We ran r2SCAN on LaMg7 (P-6m2, No. 187) and found that its mean Bader basin volume V_Bader of La is 36.3 Å^3 and its mean Bader basin volume V_Bader of Mg is 24.0 Å^3.